Simulation summary

When BaMg6Ga4 (P-6m2) is calculated with HSE12s, the DOS within ~0.4 eV of E_F is 0.279 states/eV per atom. When Ti5TaAl6 (Cmmm) is calculated with GGA-PBEsol, the DOS within ~0.4 eV of E_F is 0.791 states/eV per atom.